Crystal, Space group, System, Functional, Remark, Result
otherwise clean Si(111)-2×2 with adatoms, -, "band of the Si-Cl stretch of Cl bonded to Si (mixed with the motion of the slab's own bonds; one mode per cell) at the reacting site before the step Cl* + H* → HCl(g) (at an adatom and the nearest rest atom (Si-Cl and Ge-H)), cell area 1.5 nm²", r2SCAN+rVV10, -, harmonic frequency 543 cm⁻¹; harmonic wavenumber with deuterium substituted for hydrogen 543 cm⁻¹
α-cristobalite SiO2(101) with 4.9 single silanols per nm², -, "gain peak (mostly the O-H stretch of weakly hydrogen-bonded OH bonded to Si; the lower in wavenumber of 2 such) in the infrared difference spectrum (after less before, reacting groups only, field normal to the surface, 20 cm-1 line width) of the step In-O-H* + HfCl4 → In-O-HfCl3* + HCl (earlier: InMe3 binds at O-H and loses Me as CH4, then H2O replaces the grafted group's Me with OH, releasing CH4 (twice)), 1.6 nm² cell", r2SCAN+rVV10, such values missed their lab check in r2SCAN+rVV10; the product may have lower forms, harmonic frequency 3750 cm⁻¹
pristine Ru(0001), -, "band of the torsion of CH3 bonded to N (6 modes per cell) at the reacting site after the step Ti(NMe2)4 → Ti(NMe2)3* + NMe2*, cell area 1.0 nm²", rev-vdW-DF2, such values missed their lab check in r2SCAN+rVV10; the product may have lower forms, intensity-weighted average harmonic wavenumber 314 cm⁻¹
pristine Mo(110), -, "band of the rock of CH3 bonded to Al (mixed with the Al-C stretch of CH3 bonded to Al; the higher in wavenumber of 2 such; one mode per cell) at the reacting site after the step AlMe2(OiPr) → AlMe(OiPr)* + Me*, cell area 1.1 nm²", r2SCAN+rVV10, such values missed their lab check in r2SCAN+rVV10; the product may have lower forms, harmonic frequency 668 cm⁻¹
H/Ge(110) (H-capped everywhere but the reacting site), -, "gain peak (mostly the symmetric stretch of H bonded to B and Ge) in the infrared difference spectrum (after less before, reacting groups only, field normal to the surface, 20 cm-1 line width) of the step B2H6(g) → BH3* + BH3(g) (at two bonded surface atoms (bare Ge and bare Ge)), cell area 1.4 nm²", r2SCAN+rVV10, the product may have lower forms, harmonic frequency 1579 cm⁻¹
HfO2, Pca21, "Mg on Hf's site next to N on O's site, charge +3, at a 3-fold site of O, C1 symmetry, local vibrational mode: the 3rd highest of 3", r²SCAN, "its lab check passed, but had no case like this", harmonic vibrational frequency 857 cm⁻¹; harmonic LVM frequency (defect nitrogen as ¹⁵N instead of ¹⁴N) 852 cm⁻¹
amorphous Si3N4 with 4.3 NH2 and 4.3 NH per nm², -, "band of the twist of NH2 bonded to Hf and Si (one mode per cell) at the reacting site after the step N-H* + HfCl4 → N-HfCl3* + HCl, 1.2 nm² cell", r2SCAN+rVV10, "such values missed their lab check in r2SCAN+rVV10; one small patch, and a learned potential made the glass; the product may have lower forms", harmonic frequency 932 cm⁻¹; harmonic wavenumber with deuterium substituted for hydrogen 711 cm⁻¹
pristine Ir(111), -, "band of the rock of CH3 bonded to N (the 2nd highest in wavenumber of 4 such; one mode per cell) at the reacting site after the step Hf(NMe2)4 → Hf(NMe2)3* + NMe2*, cell area 1.0 nm²", rev-vdW-DF2, such values missed their lab check in r2SCAN+rVV10; the product may have lower forms, harmonic frequency 1154 cm⁻¹